First-principles data

## NaAgH2O2 (space group Pma2), biaxial ε∥ = +2.4%, (010) plane
HSE06@PBE results
theoretical smallest direct gap: 2.727 eV